{"formula": "La₃CoO₆", "sg": "Cmc2₁, no. 36", "case": "double counting: following, kelvin: 600", "xc": "PBEsol+DMFT at 600 K", "DMFT average long-lived local moment per Co atom [μ_B]": 3.7}